Computed values

silicon (dopant: gallium, concentration: 10^20.1 atoms/cm³, growth temperature: 1200 °C) by HSE (25% exact exchange in Si, 33% in Ge) defect energies in mass action (remark: in holes, at the solubility limit) => log10 of the doping limit in cm⁻³ 20.06